Calculated properties

| Crystal | System | Theory | Remark | Initial-state ΔBE(In 1s) vs. the In mean in the defect-free film [eV] | ΔEB(In 1s, initial state) with respect to the same site in the defect-free cell [eV] |
|---|---|---|---|---|---|
| InGaZnO₄ (amorphous) | In atom (bonded to 5 O; 3.05 Å from the defect) at interstitial H (charge -1; as H on metal; nearest metals Zn at 1.7 Å, In at 1.9 Å, Zn at 2.4 Å, In at 3.1 Å and Ga at 3.5 Å) | r²SCAN | not checked against measurements; a learned potential made the glass; usually not the lowest form at this charge; without the cell's charged background, about 0.2 eV higher per unit of positive charge; with the core hole its sign may differ | -0.34 | -0.01 |